Task: estimate the rev-vdW-DF2//r2SCAN+rVV10 result for the etch step (*Si)2(*SiH)SiF + HCl(g) → (*Si)2SiClF + *SiH2 (HCl breaking the Si-Si dimer bond) on Si(100)-(2×1), with one H on each dimer atom (1.18 nm² cell) (remark: r2SCAN+rVV10 missed its lab check on barriers).
Answer: forward activation barrier starting from the adsorbed reactant 1.24 eV, E_TS relative to the separated reactants 1.03 eV, reverse barrier 2.05 eV and overall barrier (largest rise from any state to a later one) 1.24 eV

Q: What does rev-vdW-DF2//r2SCAN+rVV10 give for the etch step (*O)Si(CH3)3 + HF(g) + HF(g) → *OH + HF(g) + SiF(CH3)3(g) (HF breaking the last Si-O back bond, with a second HF as the proton's relay) on methyl-capped low-cristobalite SiO2(101) with 2.4 trimethylsiloxyl groups and 2.4 OH per nm² (1.63 nm² cell) (remark: r2SCAN+rVV10 missed its lab check on barriers; a higher saddle may lie on the way)?
A: The forward activation barrier starting from the adsorbed reactant is 1.43 eV, the E_TS relative to the separated reactants is 0.17 eV and the backward barrier from the adsorbed product state is 1.45 eV.

Q: What does ωB97M-V//r2SCAN+rVV10 give for the reaction EtOH → OEt* + H* (by O-H scission; EtOH = ethanol) on non-crystalline HfO2 with 6.7 surface OH groups per square nanometer (1.19 nm² cell) (remark: r2SCAN+rVV10 missed its lab check on barriers; one patch of a glass that a learned potential made)?
A: The E_TS − E_IS, with the adsorbed state as initial state (IS) is 0.67 eV and the apparent activation energy relative to the separated reactants is -0.54 eV.

Q: What does optB88-vdW//r2SCAN+rVV10 give for the reaction C4H11O3Si* + H* → C4H10 + H2O3Si* at a full inhibitor layer of butyltrihydroxysilane (bound by Si(nBu)(OH)3 + NH2* → SiC4H11O3* + NH3; 3.4 per nm²) on amorphous Si3N4 with 4.3 NH2 and 4.3 NH per 100 Å² of surface (1.16 nm² cell) (remark: r2SCAN+rVV10 missed its lab check on layers' densities and losses; its edge-sharing tetrahedra may be unusually reactive; one patch of a glass that a learned potential made; the slab has a lower form)?
A: The reaction barrier is 3.15 eV, the reaction energy to the adsorbed products is -0.13 eV, the reaction energy to the separated products is 0.28 eV and the by-product desorption energy is 0.41 eV.

Task: estimate the HSE06-D3(BJ)//r2SCAN+rVV10 with a ωB97M-V cluster correction result for the etch step (*Ge)2(*GeH)Si(OH) + HBr(g) → (*Ge)2(*GeH)SiBr + H2O(g) (HBr replacing OH) on Si0.5Ge0.5(100) surface with OH on the Si atom and H on the Ge atom of every dimer, on alternating sides of the dimer row (at the Si that starts bonded to O at 1.66, Ge at 2.39, Ge at 2.39 and Ge at 2.46 Å, whose 1.66 Å bond breaks, 1.22 nm² cell) (remark: r2SCAN+rVV10 missed its lab check on barriers; one random arrangement of the alloy).
Answer: E(TS) − E(adsorbed reactants) 0.63 eV, E_TS (relative to separated reactants) 0.24 eV and backward barrier from the surface-bound products 0.96 eV